DFT results

The removal of one surface atom as MoOF4(g) on (110) face of Mo carrying half a monolayer of O adatoms in threefold hollows with 2×1 periodicity, following adsorptive uptake of 3.6 F per nm² (cell area 1.12 nm²) was studied in RPBE//r2SCAN+rVV10 (remark: not checked against measurements; an upper bound), where its energy of removal at the most favourable site found, using surface ligands where any are needed equals 4.18 eV.

The removal of one surface atom as SiCl4(g) on initially unpassivated, dimerized silicon (100) in the buckled p(2×2) structure, after adsorbing 6.8 chlorine atoms per nm² (cell area 1.18 nm²) was studied in rev-vdW-DF2//r2SCAN+rVV10 (remark: not checked against measurements; an upper bound), where its energy of removal at the most favourable site found, using surface ligands where any are needed equals 5.40 eV.

Within RPBE//r2SCAN+rVV10, the removal of one surface atom as InF3(g) on hydroxylated bixbyite In2O3(111), with 3.4 bridging OH per nm², after adsorbing 2.3 HF per nm² (1.78 nm² cell) (remark: not checked against measurements; a rebuilt layer, which a real surface needn't reach; an upper bound) is found to have an energy of removal at the most favourable site found, using surface ligands where any are needed of 4.28 eV.

The removal of one surface atom as GeH(g) on initially bare Si0.5Ge0.5(100), with buckled dimers (p(2×2)), after adsorbing 0.8 HCl per nm² (cell area 1.23 nm²) was studied in r2SCAN+rVV10 (remark: not checked against measurements; an upper bound; one random arrangement of the alloy), where its energy of removal at the most favourable site found, using surface ligands where any are needed equals 5.84 eV.

Within rev-vdW-DF2//r2SCAN+rVV10, the removal of one surface atom as TiCl(g) on rearranged form of bare C54-TiSi2(001), after adsorbing 3.8 Cl per nm² (1.57 nm² cell) (remark: not checked against measurements; a rebuilt layer, which a real surface needn't reach; an upper bound) is found to have an energy of removal at the most favourable site found, using surface ligands where any are needed of 6.06 eV.

Within r2SCAN+rVV10, the removal of one surface atom as CuBr2(g) on initially unpassivated copper (111) surface with bromine adsorbed to an areal density of 13.7 atoms/nm² (cell area 0.66 nm²) (remark: not checked against measurements; a rebuilt layer, which a real surface needn't reach; an upper bound) is found to have an energy of removal at the most favourable site found, using surface ligands where any are needed of 2.36 eV.

Within HSE06//r2SCAN+rVV10, the removal of one surface atom as CH(g) on clean C(100)-(2×1) surface of diamond, with symmetric dimers, after uptake of 7.9 H atoms/nm² (cell area 1.01 nm²) (remark: not checked against measurements; an upper bound; r2SCAN+rVV10's magnetism here may be an artefact) is found to have an energy of removal at the most favourable site found, using surface ligands where any are needed of 10.66 eV.

Within r2SCAN+rVV10, the removal of one surface atom as H2O(g) on amorphous SiO₂ with F (rearranged, 1.4 HF adsorbed per nm²) (cell area 1.45 nm²) (remark: not checked against measurements; a rebuilt layer, which a real surface needn't reach; an upper bound; one patch of a glass that a learned potential made) is found to have an energy of removal at the most favourable site found, using surface ligands where any are needed of 5.62 eV.

The removal of one surface atom as NH3(g) on pristine AlN(101̄0) after adsorption of 9.7 HBr/nm² (cell area 0.93 nm²) was studied in r2SCAN+rVV10 (remark: not checked against measurements; a rebuilt layer, which a real surface needn't reach; an upper bound), where its energy of removal at the most favourable site found, using surface ligands where any are needed equals 3.09 eV.

Within r2SCAN+rVV10, the removal of one surface atom as Al(g) on initially unpassivated aluminum (110) surface with fluorine adsorbed to an areal density of 17.8 atoms/nm² (cell area 0.90 nm²) (remark: not checked against measurements; a rebuilt layer, which a real surface needn't reach; an upper bound) is found to have an energy of removal at the most favourable site found, using surface ligands where any are needed of 4.24 eV.

The removal of one surface atom as ZnCl2(g) on rearranged variant of OH/a-InGaZnO₄ after 5.2 Cl-for-OH substitutions per nm² (cell area 1.16 nm²) was studied in r2SCAN+rVV10 (remark: not checked against measurements; a rebuilt layer, which a real surface needn't reach; an upper bound; one patch of a glass that a learned potential made), where its energy of removal at the most favourable site found, using surface ligands where any are needed equals 3.93 eV.

Within rev-vdW-DF2//r2SCAN+rVV10, the removal of one surface atom as NH3(g) on H-adsorbed TiN(100) (θ = 11.2 H/nm², initially adsorbate-free surface) (cell area 0.71 nm²) (remark: not checked against measurements; a rebuilt layer, which a real surface needn't reach; an upper bound) is found to have an energy of removal at the most favourable site found, using surface ligands where any are needed of 1.08 eV.

Within RPBE//r2SCAN+rVV10, the removal of one surface atom as IrF(g) on initially unpassivated iridium (111) surface with fluorine adsorbed to an areal density of 1.3 atoms/nm² (cell area 0.76 nm²) (remark: not checked against measurements; an upper bound) is found to have an energy of removal at the most favourable site found, using surface ligands where any are needed of 7.21 eV.

Within rev-vdW-DF2//r2SCAN+rVV10, the removal of one surface atom as H2O(g) on HF/m-HfO₂(1̄11) at a coverage of 6.9 HF per nm², starting from the clean surface (cell area 1.31 nm²) (remark: not checked against measurements; a rebuilt layer, which a real surface needn't reach; an upper bound) is found to have an energy of removal at the most favourable site found, using surface ligands where any are needed of 1.37 eV.

Within r2SCAN+rVV10, the removal of one surface atom as Ni(g) on initially bare NiSi(010), in the setting Pnma, whose b is the shortest axis, after adsorbing 3.5 I per nm² (1.13 nm² cell) (remark: not checked against measurements; a rebuilt layer, which a real surface needn't reach; an upper bound; the starting surface has a lower form) is found to have an energy of removal at the most favourable site found, using surface ligands where any are needed of 5.80 eV.

The removal of one surface atom as ZnBr2(g) on initially bare wurtzite ZnO(101̄0) with 0.7 O/nm² each replaced by 2 Br (cell area 1.34 nm²) was studied in RPBE//r2SCAN+rVV10 (remark: not checked against measurements; an upper bound), where its energy of removal at the most favourable site found, using surface ligands where any are needed equals 1.64 eV.

Within HSE06//r2SCAN+rVV10, the removal of one surface atom as GeBr4(g) on initially unpassivated, dimerized germanium (100) in the buckled p(2×2) structure, after adsorbing 12.5 bromine atoms per nm² (cell area 1.28 nm²) (remark: not checked against measurements; a rebuilt layer, which a real surface needn't reach; an upper bound) is found to have an energy of removal at the most favourable site found, using surface ligands where any are needed of 0.94 eV.

Within r2SCAN+rVV10, the removal of one surface atom as InF3(g) on initially bare InP(110), after adsorbing 10.9 F per nm² (1.47 nm² cell) (remark: not checked against measurements; a rebuilt layer, which a real surface needn't reach; an upper bound) is found to have an energy of removal at the most favourable site found, using surface ligands where any are needed of 4.62 eV.

Within r2SCAN+rVV10, the removal of one surface atom as Ru(g) on F-adsorbed RuAl(110) (θ = 12.0 F/nm², initially adsorbate-free surface) (cell area 1.00 nm²) (remark: not checked against measurements; a rebuilt layer, which a real surface needn't reach; an upper bound; r2SCAN+rVV10's magnetism here may be an artefact) is found to have an energy of removal at the most favourable site found, using surface ligands where any are needed of 7.65 eV.

The removal of one surface atom as MgF2(g) on hydroxylated MgO(111), with 13.1 bridging OH per nm², after adsorbing 6.6 HF per nm² (0.92 nm² cell) was studied in r2SCAN+rVV10 (remark: not checked against measurements; a rebuilt layer, which a real surface needn't reach; an upper bound), where its energy of removal at the most favourable site found, using surface ligands where any are needed equals 5.84 eV.